Q: What does r2SCAN + SOC give for CoB (space group Pnma) (remark: The undoped crystal's own electrons and holes change the coefficient by 10 μV/K or more up to 10²¹ per cm³ at 300 K, up to 10²¹ at 600 K and up to 10²¹ at 900 K, and the second set's often at heavier doping and lower temperature too. Those values, of which some even have their sign reversed, hang on the overlap, and on giving electrons and holes the same relaxation time. r2SCAN can close a real gap. HSE06 gives these bands a gap of 0.11 eV)?
A: The thermopower S (undoped, a direction, 300 K) is 9 uV/K, the thermopower S (undoped, a direction, 600 K) is -30 uV/K, the thermopower S (undoped, a direction, 900 K) is -56 uV/K, the thermopower S (undoped, b direction, 300 K) is 39 uV/K, the thermopower S (undoped, b direction, 600 K) is 31 uV/K and the thermopower S (undoped, b direction, 900 K) is 16 uV/K.

Task: estimate the HSE06 + SOC result for BaP₈ (space group P1̄).
Answer: Seebeck coefficient S of the undoped material at 900 K -81 uV/K